Calculated properties

the gas-phase ion-pair formation e⁻ + As(OH)2 → As(OH)⁺ + OH⁻ + e⁻ by r2SCAN-D4//ωB97X-D3(BJ) (remark: not checked against measurements) -> thermodynamic threshold energy at 0 K 10.40 eV
reaction AsOCl(g) + e⁻ → AsO⁺(g) + Cl⁻(g) + e⁻ by CCSD(T)//ωB97X-D3(BJ) (remark: not checked against measurements) -> thermodynamic threshold energy at 0 K 8.12 eV